Simulation summary

We ran r2SCAN meta-GGA on rhombohedral calcium nickel aluminum germanide (CaNiAl₄Ge₂) (R3̄m, No. 166) and found that its ΔEf is -0.47 eV per atom.

We ran r2SCAN+rVV10 on rhombohedral lead hafnium tin oxide (Pb₁₀Hf₃Sn₇O₃₀) (R3, No. 146) and found that its ΔEf is -1.98 eV per atom.

We ran r2SCAN meta-GGA on cubic Sc-Ni-Al compound Sc₂NiAl (Fm3̄m, No. 225) and found that its ΔEf is -0.41 eV per atom.

When tetragonal Zn₃Se₂Cl₂ (P4̄m2, No. 115) is calculated with HSE06 hybrid DFT, the ΔEf is -1.04 eV per atom.